Simulation summary

Ag3AsSe4 (space group P-43m) by PBEsol → enthalpy of formation 0.00 eV/atom
Zn3SeTe2 (space group P3m1) by r2SCAN → theoretical band gap 1.10 eV